First-principles data

| formula | space group | case | theory | remark | result | measured |
|---|---|---|---|---|---|---|
| Hf2SnGeO8 | No. 119 | - | GGA-PBEsol | - | volume 12.2 Å³/atom | - |
| CoCu intermetallic | No. 12 | (100) face, 8.2 Å thick film | EAM (force field) | - | surface energy 1.69 J m⁻² | - |
| cubic TlI | - | (110) face, 8.9 Å thick film | HSE06@PBE | - | ionization potential 5.92 eV | TlI (Cmcm): ionisation energy 5.6 eV (photoelectric emission) |
| strontium calcium ruthenium oxide SrCaRu2O6 | No. 38 | neutral missing O atom (site 2 of 4), 30-atom cell, chemical potentials of the pure elements | GGA-PBE | doubtful: it includes the strain energy of another functional's geometry | defect formation enthalpy ΔH_f 3.88 eV | - |